First-principles data

[LAK on r²SCAN geometries] amorphous InGaZnO4 of low density (5.53 g/cm³), O atom (bonded to 2 In and 2 Zn at 1.91 to 2.27 Å), defect-free, quenched sample 4 (remark: such values missed their lab check; a learned potential made the glass): ¹⁷O quadrupole coupling C_Q (eQV_zz/h) = 3.20 MHz